Relaxed structures from a DFT study of these cases:
- interstitial Ar in TiSi2 (Fddd); Ar takes a site of Si and pushes that atom out
- a neutral Si vacancy in TiSi2 (Fddd)
- Ar trapped at a vacancy of Si in TiSi2 (Fddd)
- a neutral Ti vacancy in TiSi2 (Fddd)
- Ar trapped at a vacancy of Ti in TiSi2 (Fddd)
- Ar migration by the interstitial mechanism in TiSi2 (Fddd); at rest Ar takes a site of Si and pushes that atom out, with a the shortest axis and c the longest

They can include metastable forms, forms that only their symmetry keeps from distorting, and reference structures, such as a clean host or a free molecule. Many lattices were held, and may come from another functional. Learned potentials proposed many of the starting structures, and made any amorphous part.

A supercell (1 Ar, 64 Si and 31 Ti atoms), relaxed in r2SCAN:
96
Lattice="0 8.2339 8.5237 0 -8.2339 8.5237 9.5627 -8.2339 0" pbc="T T T"
Si 8.329 -8.896 2.072
Ti 8.395 -6.144 2.092
Si 6.001 -4.853 2.124
Si 3.558 -3.503 2.075
Ti 1.18 -2.086 2.129
Si 3.09 -1.808 3.882
Ar 0.84 -0.421 4.088
Si 7.226 -6.921 4.245
Si 4.82 -5.515 4.247
Si 9.492 -11.345 4.28
Si 7.199 -9.602 4.277
Ti 4.819 -8.235 4.263
Ti 2.381 -4.173 4.26
Ti 7.206 -4.138 4.272
Si 0.019 2.796 4.281
Si 4.994 -2.979 4.369
Si 2.669 1.657 4.408
Si 8.452 -7.581 6.349
Si 8.372 -13.083 6.392
Ti 8.367 -10.346 6.449
Si 6.003 -8.953 6.392
Si 3.597 -7.517 6.373
Ti 1.215 -6.17 6.359
Ti 6.009 -6.209 6.38
Si 3.611 -4.857 6.387
Si 8.389 -4.865 6.397
Si 1.218 -3.266 6.372
Ti 3.594 -2.07 6.383
Ti 8.365 -2.059 6.396
Si 5.975 -0.736 6.38
Si 3.561 0.647 6.419
Si 1.184 4.848 6.409
Si 6.048 -3.432 6.463
Ti 1.207 2.098 6.452
Si 1.047 -0.733 6.691
Si 9.491 -15.125 8.39
Si 7.169 -13.695 8.499
Ti 4.788 -12.352 8.519
Si 4.797 -9.598 8.503
Ti 2.374 -8.217 8.463
Ti 7.173 -8.227 8.527
Si 4.781 -6.889 8.506
Si 9.55 -6.897 8.541
Si 7.181 -5.459 8.51
Si 2.376 -5.431 8.499
Ti 0.003 -4.103 8.514
Ti 4.771 -4.112 8.525
Ti 9.56 -4.113 8.531
Si 7.188 -2.74 8.543
Si 4.782 -1.335 8.522
Si 9.56 -1.306 8.519
Ti 7.158 0.009 8.48
Si 4.792 1.355 8.523
Si 2.399 2.783 8.542
Si 2.384 5.486 8.523
Si 7.154 -11.003 8.556
Si 2.393 -2.754 8.555
Ti 2.403 0.019 8.589
Si 9.492 -9.615 8.653
Si 1.169 -7.197 10.381
Si 3.646 -8.793 10.521
Si 5.982 -7.487 10.642
Ti 8.349 -6.182 10.649
Si 5.988 -4.832 10.63
Si 5.991 0.715 10.639
Si 1.168 3.374 10.646
Si 8.367 -11.621 10.665
Ti 5.952 -10.292 10.674
Si 8.328 -8.929 10.69
Ti 3.567 -6.157 10.655
Si 1.2 -4.749 10.703
Si 3.604 -3.371 10.664
Si 8.339 -3.346 10.657
Ti 1.21 -2.038 10.7
Ti 5.986 -2.037 10.661
Si 3.6 -0.714 10.681
Si 1.181 0.708 10.67
Ti 3.588 2.048 10.655
Si 9.561 -11.02 12.798
Si 7.178 -9.588 12.795
Ti 4.788 -8.214 12.778
Si 7.157 -6.896 12.774
Si 9.545 -5.541 12.779
Si 4.834 -5.37 12.77
Ti 7.157 -4.149 12.782
Ti 2.403 -4.026 12.802
Si 4.808 -2.759 12.797
Si 2.408 -1.32 12.803
Ti 0.002 -0.015 12.778
Si 2.397 1.323 12.773
Si 8.338 -7.551 14.859
Ti 5.979 -6.179 14.907
Si 3.581 -4.831 14.919
Si 5.989 -3.388 14.921
Ti 3.585 -2.064 14.921
Si 1.183 -0.72 14.897

A supercell (1 Ar, 64 Si and 31 Ti atoms), relaxed in r2SCAN:
96
Lattice="0 8.2339 8.5237 0 -8.2339 8.5237 9.5627 -8.2339 0" pbc="T T T"
Ti 8.361 -6.124 2.091
Si 5.956 -4.824 2.134
Si 3.576 -3.401 2.135
Si 8.265 -9.05 2.183
Ti 1.175 -2.078 2.169
Ar 1.184 0.779 2.203
Si 7.107 -6.798 4.204
Si 9.556 -5.309 4.245
Ti 7.172 -4.1 4.248
Si 2.506 -1.428 4.247
Si 6.991 -9.702 4.341
Ti 4.806 -8.225 4.273
Si 4.784 -5.449 4.257
Ti 2.385 -4.14 4.265
Si 0.005 -3.031 4.282
Si 4.783 -2.804 4.264
Ti 4.776 0.001 4.262
Si 9.36 -8.713 4.526
Si 2.81 1.611 4.554
Si 8.369 -13.091 6.395
Ti 8.38 -10.308 6.37
Si 5.955 -8.935 6.428
Si 3.579 -7.518 6.395
Si 8.356 -7.438 6.425
Ti 1.214 -6.187 6.371
Ti 5.996 -6.196 6.378
Si 3.607 -4.849 6.391
Si 8.36 -4.836 6.38
Si 1.218 -3.421 6.416
Si 5.981 -3.393 6.391
Ti 3.579 -2.066 6.401
Ti 8.37 -2.046 6.396
Si 5.991 -0.747 6.392
Ti 1.17 2.056 6.393
Si 1.192 4.854 6.4
Si 1.254 -0.787 6.452
Si 3.666 0.609 6.509
Si 9.365 -15.047 8.295
Si 7.128 -13.649 8.52
Ti 9.552 -12.368 8.526
Si 7.171 -10.998 8.511
Si 4.795 -9.592 8.507
Si 9.546 -9.568 8.53
Ti 2.391 -8.213 8.523
Ti 7.179 -8.229 8.525
Si 4.792 -6.892 8.526
Si 7.187 -5.461 8.511
Si 2.405 -5.42 8.508
Ti 4.788 -4.116 8.525
Si 2.387 -2.778 8.541
Si 7.18 -2.779 8.521
Si 4.782 -1.326 8.535
Ti 7.178 0.006 8.528
Si 0.004 1.316 8.539
Si 4.789 1.367 8.541
Si 2.382 2.767 8.517
Ti 0.003 4.104 8.522
Ti 4.771 4.113 8.518
Si 2.375 5.443 8.537
Si 0.015 6.927 8.525
Ti 2.382 -0.004 8.555
Si 8.354 -11.586 10.639
Ti 5.973 -10.291 10.648
Si 3.673 -9.009 10.615
Si 6.014 -4.83 10.622
Si 1.218 -4.627 10.632
Si 8.364 -3.389 10.648
Si 5.957 0.721 10.645
Si 8.36 -8.947 10.654
Si 5.989 -7.508 10.65
Ti 3.608 -6.15 10.656
Ti 8.364 -6.185 10.653
Si 3.607 -3.355 10.652
Ti 5.984 -2.052 10.662
Ti 1.203 -2.006 10.66
Si 3.586 -0.713 10.677
Si 1.2 0.727 10.667
Ti 3.576 2.071 10.651
Si 1.184 3.371 10.651
Si 4.878 -5.364 12.742
Si 9.56 -11.02 12.777
Si 7.173 -9.579 12.774
Si 7.161 -6.892 12.767
Si 9.56 -5.522 12.783
Ti 2.391 -4.103 12.773
Ti 7.176 -4.137 12.79
Si 4.757 -2.791 12.795
Si 2.399 -1.341 12.799
Ti 0.008 -0.02 12.772
Si 2.402 1.339 12.779
Si 8.308 -7.574 14.839
Ti 5.975 -6.167 14.91
Si 3.571 -4.822 14.923
Si 5.975 -3.392 14.918
Ti 3.578 -2.067 14.93
Si 1.198 -0.716 14.913
